## C adatom over second-layer C, dangling bond backed by three Si, near the SiO2 interface on polar 4H-SiC, 0.5 Å into the amorphous SiO2 from interface 1, the Si face, (0001), of 4H-SiC against SiO2, total charge 0, reaction: among the atoms of C• + H2O, a step that breaks Si-C and O-H and forms C-H
HSE results
remark: one path at one site in one model; the start is hardly a minimum; not checked against measurements
initial-state energy, E_IS, with the lone neutral dangling bond and H2O in the gas phase as the energy zero: 0.15 eV

## gas-phase reaction Hf(MeCp)2(CH3)2 + cyclo[CH2SiH2CH2SiH2] → Hf(CH2SiH2CH2SiH2(cyclo[CHCHCHCHC(CH3)]))(MeCp)(CH3)2, second reactant: a molecular model of a carbosilane ring of two Si; surface modeled: a low-k organosilicate
PBE0-D3(BJ)//ωB97X-D3(BJ) results
remark: not checked against measurements; another of the model's groups binds in the highest saddle, which may lie too low; part of the path wasn't followed, so the barrier may be higher
activation enthalpy ΔH‡ at 298 K for the singlet pathway from isolated reactants: 196.4 kJ/mol

## amorphous gallium-zinc oxide (1:2 Ga:Zn), O atom (bonded to 1 Ga and 2 Zn; 2.75 Å from the defect) at interstitial H (charge -1; as H on metal; nearest metals Zn at 1.7 Å, Zn at 1.8 Å, Zn at 2.7 Å, Zn at 3.0 Å and Zn at 3.3 Å)
LAK on r²SCAN geometries results
remark: such values missed their lab check; a learned potential made the glass; usually not the lowest form at this charge; includes a lasting rearrangement of the glass
nuclear quadrupole coupling constant C_Q of ¹⁷O: 4.18 MHz

## reaction Zn(CH3)2(g) + Si2H6(g) → Zn(SiH3)(CH3)(g) + SiH3CH3(g)
ωB97M-V//ωB97X-D3(BJ) results
remark: not checked against measurements
free enthalpy of reaction Δ_rG at 400 °C and 1 bar: -40.0 kJ/mol

## gaseous Zr(OMe)4(NHMe2), name: (dimethylamine)tetramethoxozirconium
B2GP-PLYP-D3(BJ)//ωB97X-D3(BJ) results
remark: not checked against measurements
vertical IE: 9.05 eV

## wurtzite ZnO (P63mc), Pt on Zn's site, net spin 0 μB at charge 0 and 1 μB at charge -1, in a metastable form at charge 0
HISS results
remark: such barriers missed their lab check, and real ones can be far lower
classical electron-capture energy barrier from the crossing of the configuration-coordinate curves, initial charge 0: 0.04 eV
Marcus barrier for electron capture in charge state 0: 0.03 eV
classical barrier to hole trapping by the defect in charge state -1, from configuration-coordinate curves: 1.29 eV
activation barrier for capture of a hole at charge -1, Marcus model: 0.75 eV

## hydroxylated monoclinic ZrO2(-111), with 4.5 bridging OH per nm², C atom (bonded to 3 H and C; C-C 1.53 Å; one of 2 alike) of intact adsorbed GaEt3, coverage 0.75 per nm²
HSE06 ΔSCF on r²SCAN+rVV10 geometries results
remark: its lab check passed, but had no case like this; a bond of the surface opens
C 1s BE (vs. E_vac of the adsorbate-free surface, one-point calibration to experiment): 289.04 eV

## gaseous Sc(allyl)3⁻, doublet, anion of: tris(allyl)scandium
ωB97X-D3(BJ) results
minimum Sc–C distance between central atom and ligand: 2.346 angstrom
largest Sc–C separation between centre and ligand: 2.492 angstrom
smallest allyl-Sc-allyl angle: 108 degrees
largest allyl-Sc-allyl angle: 126 degrees

## amorphous mixed oxide of indium, gallium and zinc in the atomic proportions 1:2:1, O atom (bonded to 2 Ga and 1 Zn; 3.34 Å from the defect) at interstitial H (charge +1; as a hydroxyl; nearest metals Ga at 2.5 Å, Ga at 2.5 Å, Zn at 2.9 Å, In at 3.0 Å and In at 3.9 Å)
LAK on r²SCAN geometries results
remark: such values missed their lab check; a learned potential made the glass; the sign means little, as η is near 1
nuclear quadrupole coupling constant C_Q of ¹⁷O: -4.73 MHz

## isolated Nb adatom on hydroxylated α-Al2O3(0001) with 15.3 bridging OH per nm², unreacted with the surface
GGA-PBEsol results
remark: the same calculation in r2SCAN+rVV10 missed its lab check; rests on an intact structure that is metastable against reacting with the surface; the program warned about an electronic state
energy required to remove the adatom from the surface to vacuum as a free atom: 1.45 eV

## α-cristobalite SiO2(101) surface with 4.9 single silanol groups per nm², C atom (in C4H10O2Sb; bonded to 2 H, O and C; C-O 1.44 Å, C-C 1.51 Å) of the adsorbed product of the step O-H* + Sb(OEt)3 → O-Sb(OEt)2* + EtOH, coverage 0.61 per nm²
r²SCAN ΔSCF on r²SCAN+rVV10 geometries results
remark: its lab check passed, but had no case like this; the product may have lower forms; less sure, as electrons probably drifted into a level that the hole pulls down
C 1s BE (vs. E_vac of the adsorbate-free surface, one-point calibration to experiment): 291.96 eV

## low-density amorphous InGaZnO4 (5.53 g/cm³), Ga atom (bonded to 5 O; 2.34 Å from the defect) at interstitial H (charge +1; as a hydroxyl; nearest metals Ga at 2.3 Å, Zn at 2.4 Å, Zn at 2.5 Å, Zn at 2.5 Å and Ga at 2.9 Å)
r²SCAN results
remark: not checked against measurements; a learned potential made the glass; without the cell's charged background, about 0.2 eV higher per unit of positive charge; with the core hole its sign may differ
initial-state ΔBE(Ga 1s) vs. the Ga mean in the defect-free film: 0.00 eV
initial-state contribution to the Ga 1s binding energy shift, referenced to the same atom with no defect present: 0.36 eV

## amorphous In-Ga-Zn oxide (In:Ga:Zn = 1:1:4), H atom (neighbours Zn at 1.67 Å (which has 3 O), Zn at 1.67 Å (3 O); nearest O at 2.64 and 2.73 Å) at an O vacancy holding two H (charge 0; as two H on metals; the missing O was bonded to 2 In and 2 Zn; nearest metals In at 2.0 Å, Zn at 2.1 Å, Zn at 2.2 Å, In at 2.9 Å and Ga at 3.1 Å)
LAK on r²SCAN geometries results
remark: such values missed their lab check, which had only other elements; a learned potential made the glass
²H quadrupole coupling constant C_Q: 0.073 MHz
η_Q: 0.31

## Al7BN8 (Cm), interstitial Fe, an ordered alloy
DD-RSH-CAM results
remark: a lower state may be missing; the carriers may be the host's own; a charge may not be stable; this method missed its lab check
lowest stable charge state: -3 e

## clean Si0.75Ge0.25(001)-2×1, band of the Si-H stretch of SiH bonded to three Si (one mode per cell) at the reacting site after the step PH3(g) → PH2* + H* (at the two atoms of one dimer (bare Si and bare Si)), 2.4 nm² cell
r²SCAN+rVV10 results
remark: not checked against measurements; the product may have lower forms
per-cell infrared absorption intensity for light polarized normal to the surface: 12 km/mol

## CuLaP2S6 (monolayer, CuInP2S6-type), in a form with the mobile ion in the middle plane, moved towards the other metal, on the polar form's lattice
GGA-PBEsol results
remark: not checked against measurements
total energy minus that of the polar form: 248.62 meV per 10-atom cell